Calculated properties

| Formula | Case | Functional | Remark | (+1/−1) CTL below the CBM [eV] |
|---|---|---|---|---|
| N on O's site in amorphous InGaZnO4 of low density (5.24 g/cm³) | at an O site originally bonded to Ga at 1.86 Å, Ga at 1.88 Å, Zn at 2.04 Å | DFT-r2SCAN | a learned potential made the glass; not checked against measurements, and a related check on crystals missed; the RPA puts such levels lower in energy; one site in one model | 0.76 |